Calculated properties

According to r2SCAN+rVV10, monolayer ZrSe<sub>3</sub> stacked on monolayer MoSe<sub>2</sub> has an E<sub>bind</sub> of 17.2 meV/Å², an interface spacing of 3.52 Å and an interface dipole of -0.0616 eV.